Calculated properties

Crystal, Symmetry, System, Method, Result
Ca4Bi2O, I4/mmm, interstitial copper, "the study of a defect (r2SCAN+rVV10, against HSE06's band edges)", defect formation energy at mid-gap under the most favorable growth conditions 1.07 eV; interstitial E_f at EF = Eg/2 (elemental chemical potential) 1.07 eV
CaZnOS, P63mc, In on Ca's site, "the study of a defect (r2SCAN, against HSE06's band edges)", defect formation energy at mid-gap under the most favorable growth conditions 0.59 eV
Sr3Ga2O6, I4/mmm, interstitial fluorine, "the study of a defect (r2SCAN, against HSE06's band edges, with one trapped carrier's self-interaction removed)", defect formation energy at mid-gap under the most favorable growth conditions 0.56 eV; mid-gap formation enthalpy ΔHf of the F interstitial (Δμ_F = 0 relative to the element) -3.66 eV
Cu2MgSiSe3S, Cm, phosphorus substituting for selenium, "the study of a defect (r2SCAN, against HSE06's band edges)", defect formation energy at mid-gap under the most favorable growth conditions 0.78 eV
Ga4Sb3As, P-43m, interstitial Fe, "the study of a defect (r2SCAN+rVV10, against HSE06's band edges)", defect formation energy at mid-gap under the most favorable growth conditions 2.04 eV; interstitial E_f at EF = Eg/2 (elemental chemical potential) 1.99 eV
SrAl2O4, P63, interstitial Mg, "the study of a defect (r2SCAN, against HSE06's band edges)", defect formation energy at mid-gap under the most favorable growth conditions -2.02 eV; interstitial E_f at EF = Eg/2 (elemental chemical potential) -2.42 eV
In3GaSb4, I-42m, interstitial H, "the study of a defect (r2SCAN+rVV10, against HSE06's band edges)", defect formation energy at mid-gap under the most favorable growth conditions 1.78 eV
BiInTe, Pnma, Te vacancy, "the study of a defect (r2SCAN+rVV10, against HSE06's band edges)", defect formation energy at mid-gap under the most favorable growth conditions 1.39 eV
BeSnP2, I-42d, vanadium substituting for tin, "the study of a defect (r2SCAN, against HSE06's band edges)", defect formation energy at mid-gap under the most favorable growth conditions 1.52 eV
orthorhombic GeS2, Fdd2, interstitial hydrogen, "the study of a defect (r2SCAN, against HSE06's band edges)", defect formation energy at mid-gap under the most favorable growth conditions 1.24 eV
Mg2Sn2AsP3, C2, nickel substituting for tin, "the study of a defect (r2SCAN+rVV10, against HSE06's band edges)", "defect formation energy at mid-gap under the most favorable growth conditions 2.71 eV; defect formation energy E_f (most stable site, EF at mid-gap, growth conditions favoring the defect) 2.71 eV"
MgB7, Imma, interstitial chlorine, "the study of a defect (r2SCAN, against HSE06's band edges)", defect formation energy at mid-gap under the most favorable growth conditions 5.16 eV; interstitial E_f at EF = Eg/2 (elemental chemical potential) 2.51 eV
In2SbAs, P-4m2, silicon substituting for antimony, "the study of a defect (r2SCAN+rVV10, against HSE06's band edges)", defect formation energy at mid-gap under the most favorable growth conditions 0.83 eV
MgHgZn2S4, I-42m, interstitial lithium, "the study of a defect (r2SCAN, against HSE06's band edges, with one trapped carrier's self-interaction removed)", defect formation energy at mid-gap under the most favorable growth conditions 0.47 eV; interstitial E_f at EF = Eg/2 (elemental chemical potential) -1.55 eV
In4GeS4, Pa-3, nitrogen substituting for sulfur, "the study of a defect (r2SCAN, against HSE06's band edges)", defect formation energy at mid-gap under the most favorable growth conditions 2.24 eV
InSb, -, interstitial oxygen, "the study of a defect (r2SCAN, against HSE06's band edges)", defect formation energy at mid-gap under the most favorable growth conditions 1.37 eV; interstitial E_f at EF = Eg/2 (elemental chemical potential) -1.38 eV